Computed values

Formula  Symmetry  System  experiment  Theory  Remark  Result
ditantalum silicide (Ta2Si)  I4/mcm  (111) facet  -  r2SCAN  -  E_surf 2.75 J/m2
SnGe3O8  P3221  -  -  r2SCAN  -  shear modulus μ 18 GPa; modulus of elasticity 46 GPa
cryolite-type sodium hexafluorochromate(III)  -  -  -  r2SCAN+U  -  frequency ω of the phonon with the highest infrared intensity 516 cm⁻¹; maximum IR mode intensity 410 km/mol per formula unit; ΣI_IR/V (all modes) 16.55 km/mol per Å³; fraction of the total IR intensity in the strongest line 20 %; highest Γ-point phonon frequency without LO–TO splitting 560 cm⁻¹
Al3Zr3C5  P6_3/mmc  -  shear modulus 157 GPa (ceramic), Young's modulus 374 GPa (ceramic)  PBEsol  -  shear modulus μ 161 GPa; modulus of elasticity 382 GPa
BaGaBO3F2 (10-10)  P-62c  -  -  r2SCAN  -  E_surf 0.92 J/m2
Ag8GeS6  Pna2_1  -  -  TASK  -  theoretical energy difference ΔEg between the smallest direct and fundamental band gaps in TASK 0.00 eV
Fe2O5P  C2/c  gap: HSE06, wavelength: 589, thickness: 200  -  r2SCAN+U with independent particles and HSE06's gap, at long wavelengths  -  independent-particle refractive index in the long-wavelength limit 2.49; long-wavelength birefringence in the independent-particle approximation 0.787
HfMgN2  Pnma  -  -  HSE06  -  theoretical Eg 0.93 eV
barium sulphide (BaS)  Pm-3m  -  BaS (Fm-3m): density 4.25 g/cm³  r2SCAN  -  density 4.91 g/cm^3; ΔE vs. competing phases 199 meV atom⁻¹
Ga2MgSiAs4 (103)  I-42m  -  -  r2SCAN  -  E_surf 0.80 J/m2
Pt3Se4  R-3m  -  -  r2SCAN  -  net spin moment 0.00 μB per atom
Cu7Ag  Fm-3m  -  -  r2SCAN with the coupling to phonons  -  Sommerfeld constant from r2SCAN with any spin-orbit coupling correction included 6.08 mJ/(mol K²)
Cu5S4  I-42m  -  -  isotropic Eliashberg theory in r2SCAN  -  isotropic Eliashberg Tc 0.0 K
BaAu2S2  I41/amd  -  -  r2SCAN's bands fitted to HSE06's (with spin-orbit coupling)  -  HSE06 band gap of the underlying bands, including spin–orbit coupling 2.36 eV
beta-C2S  P2_1/c  -  -  HSE06  -  theoretical Eg 6.66 eV
corundum-type Ta2Mg4O9  P-3c1  temperature: 300, grain: 20, mass of: Ta, mass: 24.3  -  Boltzmann equation in the hybrid HSE06, with Ta's mass set to 24.3  -  average lattice thermal conductivity at room temperature from the Boltzmann transport equation (HSE06, mass of one element changed) 9.53 W/m·K; κL along the highest-κL direction with one element's mass modified (BTE, HSE06, 300 K) 9.71 W/m·K; lowest directional κL at room temperature from the HSE06 phonon Boltzmann transport equation with one element's mass modified 9.44 W/m·K; ratio of maximum to minimum directional lattice thermal conductivity at room temperature from the Boltzmann transport equation with HSE06 and a modified atomic mass for one element 1.03; average isotopically pure lattice thermal conductivity at room temperature (BTE, HSE06, atomic mass of one element changed) 9.65 W/m·K; mean relative phonon linewidth at room temperature (BTE, HSE06, one element's mass changed) 1.45 %
Cu5Na2Si4O14  P-1  -  -  r2SCAN+U  -  density 3.94 g/cm^3; ΔE vs. competing phases 13 meV atom⁻¹
SnZnCu2Te2S2  C2  -  -  HSE06  -  theoretical Eg 0.92 eV
Heusler Pd2MgSb (210)  -  -  -  r2SCAN  -  E_surf 0.94 J/m2
BaAuSb  P63/mmc  -  -  r2SCAN  -  theoretical Eg 0.00 eV
Pb2CrO5  C2/m  -  -  r2SCAN  -  shear modulus μ 14 GPa; modulus of elasticity 37 GPa
Ni2HoB2  C2/c  non-spin-polarized  -  r2SCAN  -  density 8.52 g/cm^3; density of states at the Fermi level 0.444 per eV per atom
hexagonal InErO3 (11-20)  -  -  -  r2SCAN  -  E_surf 1.05 J/m2
FeErSi  P4/nmm  -  -  r2SCAN, from the optical spectrum  -  ħω_p (Drude) 2.76 eV
Sc3CaAsSe3  Pm-3m  wavelength: 555, thickness: 200  -  PBEsol  -  lowest plasma energy ħω_p over all polarisations 4.36 eV; intermediate-to-maximum principal plasma frequency ratio 1; R at 555 nm 25 %; −ε1/ε2 at 555 nm 0.00; lightness L* 57; a* value -3
TeSe4I  C2/m  -  -  vdW-DF-cx  -  net spin moment 0.00 μB per atom
Cu11Y6O24  P-1  -  -  r2SCAN+U  -  mean atomic volume 11.1 Å^3/atom
ZnBi2O5  Pbca  -  -  HSE06  -  theoretical Eg^dir 1.40 eV
ScBe13  Fm-3c  -  -  r2SCAN  -  net spin moment 0.00 μB per atom
Sn3PbO8  P3_221  -  -  r2SCAN with the gap of HSE06, with independent particles  -  maximum principal long-wavelength index of refraction 1.86; effective single-oscillator energy 6.7 eV
Ni2MgF6  P4_2/mnm  temperature: 300  -  Boltzmann equation in the hybrid HSE06  without scattering by spins  HSE06-BTE ⟨κl⟩ at room temperature 12.85 W/m·K; lowest directional lattice thermal conductivity at room temperature from the Boltzmann transport equation with HSE06 11.47 W/m·K; ratio of κL along the most conductive direction to that along the least conductive at room temperature (Boltzmann transport, HSE06) 1.36
Ba2AgGa7  P-4m2  -  -  Meep, on r2SCAN  -  WGP extinction ratio at 365 nm 29.1 dB; TM transmittance of the wire-grid polarizer at 365 nm 70 %